Q: What does hybrid DFT (HSE06) give for the (Al_La–F_O) defect complex in hexagonal La2O3 in P-3m1, no. 164 (charge 0, spin 1/2, on the O site with 6 La at a mean 2.73 Å, about C1 symmetry, nucleus: Al with 4 O at 1.79 to 1.81 Å, part of the defect, 3.95 Å from the atom with the most spin) (remark: the cell is far too small for this state)?
A: The aluminum-27 nuclear quadrupole coupling eQV_zz/h is 8.17 MHz, the quadrupole asymmetry parameter is 0.11, the N↑ − N↓ in the atom's Voronoi cell is 0.004 electrons, the l = 0 projected spin population in the atom's PAW sphere is 0.002 electrons, the p-orbital spin population in the atom's PAW sphere is 0.001 electrons and the d-projected spin magnetization within the atom's PAW sphere is 0.001 electrons.

Task: estimate the HSE06 ΔSCF on r²SCAN+rVV10 geometries result for a Cl atom (in Cl5W; bonded to W; Cl-W 2.34 Å) of reacted WCl6 (split into Cl5W (on Hf and O) and Cl (on Hf)) on amorphous HfO2 bearing 6.7 OH groups per square nanometer (adsorbate coverage of 0.84 per nm²) (remark: its lab check passed, but had no case like this; one small patch, and a learned potential made the glass; other products may be lower; less sure, as electrons probably drifted into a level that the hole pulls down).
Answer: Cl 2p3/2 binding energy (referenced to the vacuum level of the adsorbate-free surface, calibrated to one measured line) 203.46 eV

Q: What does HSE06 ΔSCF on r²SCAN+rVV10 geometries give for a C atom (in C6H15O3Si; bonded to 2 H, O and C; one of 3 alike) of reacted Si(OEt)4 (split into C6H15FO3Si (with F from the slab, with no bond to the surface) and C2H5O (on Si)) on Si(100)-(2×1), with one F on each dimer atom (coverage 0.85 per nm²) (remark: its lab check passed, but had no case like this; other products may be lower)?
A: The C 1s binding energy (referenced to the vacuum level of the adsorbate-free surface, calibrated to one measured line) is 292.10 eV.

Task: estimate the binary-encounter-Bethe (BEB) theory on G0W0 levels//ωB97X-D3(BJ) result for gaseous GeMe3(dmae) (name: (2-dimethylaminoethoxy)trimethylgermane) (remark: not checked against measurements).
Answer: electron-impact ionisation rate coefficient for Maxwellian electrons at kT = 2 eV 7.2e-16 m³/s, electron-impact ionisation rate coefficient for Maxwellian electrons at kT = 3 eV 5.7e-15 m³/s, electron-impact ionisation rate coefficient for Maxwellian electrons at kT = 5 eV 3.8e-14 m³/s and electron-impact ionisation rate coefficient for Maxwellian electrons at kT = 10 eV 2e-13 m³/s